Simulation summary

Task: estimate the vdW-DF-C09 result for InAlB2P4 (P3m1) (-3% biaxial strain in the (0001) plane).
Answer: DOS within ~0.2 eV of E_F 0.196 states/eV per atom

Task: estimate the DFT-PBEsol result for CeCu2Si2 (I4/mmm).
Answer: DOS within ~0.2 eV of E_F 1.309 states/eV per atom

Task: estimate the DFT-PBEsol result for Cu3AsSe4 (P-43m, no. 215) (-3% [001] uniaxial strain).
Answer: DOS within ~0.2 eV of E_F 0.415 states/eV per atom, ΔE vs. the undeformed cell 2.265 meV atom⁻¹ and uniaxial stress σ (positive in tension) -1.111 GPa

Task: estimate the OFR2 result for Ta6Mo (I4/mmm, no. 139).
Answer: DOS within ~0.2 eV of E_F 1.181 states/eV per atom

Q: What does DFT-PBEsol give for V2CO (P63/mmc)?
A: The DOS within ~0.2 eV of E_F is 0.630 states/eV per atom, the Hill shear modulus is 115.8 GPa, the Young's modulus (Voigt–Reuss–Hill average) is 304.4 GPa, the C11 is 444.9 GPa, the C12 is 177.8 GPa and the C13 is 188.9 GPa.

Q: What does DFT-PBEsol give for Ag2Pt2Ga (Immm, no. 71) (in the unit cell of Mg2Pt2Ga)?
A: The DOS within ~0.2 eV of E_F is 0.256 states/eV per atom.

Q: What does DFT-r2SCAN give for Hf2VIn (P4/mmm, no. 123) ((001) biaxial strain, ε = +0.5%)?
A: The DOS within ~0.2 eV of E_F is 0.990 states/eV per atom, the mean magnitude of the group velocity on the Fermi surface is 2.972 10⁵ m/s, the ΔE vs. the undeformed cell is 0.420 meV atom⁻¹ and the avg. in-plane stress (+ = tension) is 0.655 GPa.

Task: estimate the DFT-PBEsol result for Pb2CdTe3 (I4/mmm, no. 139).
Answer: DOS within ~0.2 eV of E_F 0.148 states/eV per atom, Hill shear modulus 23.61 GPa, Young's modulus (Voigt–Reuss–Hill average) 60.48 GPa, C11 73.11 GPa, C12 44.81 GPa and C13 15.75 GPa

Q: What does HSEsol give for CrV3P4 (Pm, no. 6) ((001) biaxial strain, ε = +2%)?
A: The DOS within ~0.2 eV of E_F is 0.418 states/eV per atom, the ΔE vs. the undeformed cell is 9.309 meV atom⁻¹ and the avg. in-plane stress (+ = tension) is 5.624 GPa.

Q: What does r²SCAN+rVV10 give for Hf3FeIr2 (P4/mmm) (remark: doubtful)?
A: The DOS within ~0.2 eV of E_F is 0.533 states/eV per atom.

Q: What does DFT-PBEsol give for Mn3CoNi4 (P4/mmm, no. 123) ((001) biaxial strain, ε = -3%)?
A: The DOS within ~0.2 eV of E_F is 1.379 states/eV per atom, the spin polarization around the Fermi energy is 5.53 %, the maximum local spin moment is 1.669 Bohr magnetons and the avg. in-plane stress (+ = tension) is -9.510 GPa.

Q: What does DFT-r2SCAN give for L21 TiCu2Al ((111) biaxial strain, ε = -1.2%)?
A: The DOS within ~0.2 eV of E_F is 0.391 states/eV per atom, the mean magnitude of the group velocity on the Fermi surface is 5.392 10⁵ m/s, the ΔE vs. the undeformed cell is 4.333 meV atom⁻¹ and the avg. in-plane stress (+ = tension) is -4.170 GPa.